Computed values

Crystal & Space group & Method & Result \\
\hline
Ag$_{2}$Ga$_{2}$Sn & C2/m & r²SCAN & Sn 5s orbital occupancy per atom 1.6; tin 5s band centre (filled states only, Fermi level at zero) -7.06 eV; Sn 5p orbital occupancy per atom 2.6; tin 5p band centre (filled states only, Fermi level at zero) -3.40 eV \\
Hf3Cu4Zn2 & C2/m & r²SCAN & interband ε$_{2}$ at 3 eV 9.9; interband ε$_{2}$ at 5 eV 6.9 \\
Ca$_{3}$AgIn$_{3}$Sn$_{2}$ & P-62m & r²SCAN & interband ε$_{2}$ at 3 eV 13; interband ε$_{2}$ at 5 eV 4.3 \\
Li7Cu2N3 & R-3m & r²SCAN & G-modulus 44.7 GPa; E 111 GPa; negative ratio of transverse to axial strain 0.24; crystal density 2.82 g/cm³; modulus of hydrostatic compression 66.9 GPa; A$_{U}$ 1.7 \\
YZr$_{3}$Rh$_{4}$ & R-3m & r²SCAN & mean Bader charge on yttrium atoms 1.65 e; mean Bader charge on zirconium atoms 1.58 e; mean Bader charge on rhodium atoms -1.60 e \\
Sc3CoNi2 & P4/mmm & r²SCAN & minimum scandium–nickel bond distance d$_{min}$ 2.71 Å; minimum scandium–cobalt bond distance d$_{min}$ 2.72 Å \\
SrBeI$_{4}$ & P2$_{1}$/m & r2SCAN+rVV10 & Be quadrupolar coupling magnitude 0.211 MHz; highest nuclear quadrupole resonance frequency of beryllium 0.106 MHz \\
LaAg$_{5}$Se$_{4}$ & Immm & HSE06 & computed minimum direct band gap 0.43 eV; computed band gap including spin-orbit coupling 0.40 eV; computed minimum direct band gap with spin-orbit coupling 0.40 eV \\